zincblende Si0.5Ge0.5 (space group F-43m), P–P defect pair (P_Ge–P_Si), an ordered alloy, charge +1, spin 1/2, about C3v symmetry, nucleus: Ge with 1 P at 2.38 Å and 3 Si at 2.39 to 2.41 Å, 2.38 Å from the atom with the most spin, mean of 3 alike / HSE (remark: the isotropic part lacks core polarization) / principal ⁷³Ge hyperfine value (smallest in size) -0.31 MHz / principal ⁷³Ge hyperfine value (middle in size) 1.84 MHz / principal ⁷³Ge hyperfine value (largest in size) 2.22 MHz